At the r²SCAN level, an O atom (bonded to 1 In, 2 Ga and 1 Zn; 3.07 Å from the defect) at interstitial H (charge -1; as H on metal; nearest metals In at 1.9 Å, In at 2.2 Å, Ga at 2.6 Å, Ga at 2.6 Å and Zn at 2.8 Å) in glassy InGaZnO$_{4}$ (remark: not checked against measurements; a learned potential made the glass; usually not the lowest form at this charge; without the cell's charged background, about 0.2 eV higher per unit of positive charge; with the core hole its sign may differ) shows an initial-state ΔBE(O 1s) vs. the O mean in the defect-free film of 0.63 eV and a change in the atom's initial-state O 1s binding energy on introducing the defect of 0.27 eV. At the HSE06 ΔSCF on r²SCAN+rVV10 geometries level, a Hf atom (bonded to 4 F, and to 2 O of the surface) of intact adsorbed HfF4 on amorphous SiO2 with 4.1 OH per nm² (coverage 0.69 per nm²) (remark: its lab check passed, but had no case like this; one small patch, and a learned potential made the glass; the surface is metastable, as it has a lower form; its calibration, in a metal, may not carry over; less sure for a transition metal in a compound) shows a BE(Hf 4f7/2) relative to E$_{vac}$ of the surface prior to adsorption (single-line experimental calibration) of 23.32 eV.